DFT results

Compound, Symmetry, Case, Functional, Remark, Density of states within about 0.4 eV of the Fermi level [states/eV per atom]
WO₂, #63, -, PBE, -, 0.867
TaSiC2, P3m1, +1.5% biaxial strain in the (0001) plane, r2SCAN+SOC, doubtful, 0.172